Calculated properties

LaYTl2S4 [P2/m]
functional: GGA-PBEsol
softest optical mode frequency at q = 0 (negative if unstable): 34.16 1/cm
one-third of the trace of the high-frequency dielectric tensor: 7.465
static refractive index n(0) averaged over directions: 2.732

SrGeV$_2$O$_8$ [P$\bar{3}$]
functional: r²SCAN
volume per atom: 13.5 Å3/atom

LaMnNbO$_6$ [P312]
functional: r²SCAN
directionally averaged hole effective mass (harmonic mean): 1.962 m_0
maximum spin magnetic moment on a single atom: 2.640 μ_B

Cd3Mg2S4Te [R3m]
functional: r²SCAN
volume per atom: 26.2 Å3/atom